At the HISS+SOC level, CuRuHfSc in F-43m shows a V/N of 17 A^3/atom.

At the DFT (PBEsol) level, Al2Cu3Ag2 in C2/m (-2% uniaxial deformation along [001]) shows a V/N of 14 A^3/atom.